formula  symmetry  method  result
PbI2  P63mc  r2SCAN+rVV10  electron DOS mass m_de 0.47 m_0; CB effective density of states at 300 K 8.2e+18 cm⁻³; E_CB2 − E_CB1 0.00 eV; hole effective mass m_p* 1.1 m_0; valence-band density-of-states effective mass 1.1 m_0; hole effective density of states (Nv) at 300 K 2.8e+19 cm⁻³
Sr₂RhPt₃Sb₄  P4̄m2  r2SCAN  bare intraband plasma frequency ħω_p 4.05 eV; minimum unscreened ħω_p over polarizations 2.48 eV; lowest-energy plasmon 13.83 eV; negative of the ratio of the real to the imaginary part of the permittivity at 633 nm 0.24; percentage of solar radiation absorbed by an opaque slab 43 %; visible transmittance T_vis at a film thickness of 10 nm 39 %
Nb₅In  Cmmm  r2SCAN  CIE 1976 lightness 82; CIE a* 2; CIELAB yellow-blue coordinate b* 7; CIELAB chroma 7
Ba₂GeO₂S₂  P2₁/m  r2SCAN  E_f -2.21 eV atom⁻¹
Zr₃Ga₃Al  C2/m  r2SCAN  (ρλ)_max (worst transport axis) 31.7 ×10⁻¹⁶ Ω m²
Ba2AgZn6Ga  C2/m  r2SCAN  CIE 1976 lightness 81; CIE a* 1; CIELAB yellow-blue coordinate b* 1; CIELAB chroma 2
Sc3Mg2Ga4  C2/m  r2SCAN  CIE 1976 lightness 76; CIE a* 2; CIELAB yellow-blue coordinate b* 3; CIELAB chroma 4
NbV2Sb  Ama2  r2SCAN  number of 4d electrons per niobium atom in filled states 4.6; centroid of the occupied Nb 4d PDOS (E_F = 0) -2.10 eV; number of 3d electrons per vanadium atom in filled states 4.0; centroid of the occupied V 3d PDOS (E_F = 0) -1.41 eV; number of 5s electrons per antimony atom in filled states 1.4; centroid of the occupied Sb 5s PDOS (E_F = 0) -10.79 eV
Fe₂Rh  I4/mmm  r2SCAN  mean Fe Bader volume 11.1 Å3; mean Rh Bader volume 16.3 Å3
V₂Pt₃Zn  P4/mmm  r2SCAN  E_f -0.65 eV atom⁻¹
Dy4Ni2InGe4  C2/m  r2SCAN  bulk elastic modulus 97 GPa
MoBi₂S  C2/m  r2SCAN+rVV10  DOS(E_F) (with SOC) 0.30 per eV per atom
Na₃Sr₂EuBiP₂  Amm2  r2SCAN+rVV10  average Na Bader charge 0.76 e; average Sr Bader charge 1.37 e; average Eu Bader charge 1.27 e; average Bi Bader charge -2.09 e; average P Bader charge -2.11 e
Cs₂SrCdSb₂  Pmc2₁  r2SCAN+rVV10  d_NN(Cd–Sb) 2.97 Å; d_NN(Sr–Sb) 3.36 Å; d_NN(Cs–Sb) 3.57 Å
Ca2ZrSnO6  R3  r2SCAN  band gap pressure coefficient 45.8 meV/GPa; computed band-gap deformation potential dE_g/d ln V -7.16 eV; computed hydrostatic deformation potential of the lowest direct gap (dE/d ln V) -7.37 eV; K 156 GPa
SrCa₂AgN  P4/mmm  r2SCAN+rVV10  C11 103 GPa; C12 26.9 GPa; C13 23.8 GPa; C33 91.0 GPa; C44 21.3 GPa; C66 24.3 GPa